DFT results

Within r²SCAN+SOC, the (1 1 1) surface plane of Ir6Sc2B (Fm-3m) (18.4 Å thick) is found to have a near-Fermi-level density of states (DOS, window half-width ≈ 0.2 eV) of 0.666 states/eV per atom.